CuCrO2 (C2/m), +2.4% uniaxial strain along [001] | DFT-PBEsol | magnetization M: 0.00 μB per atom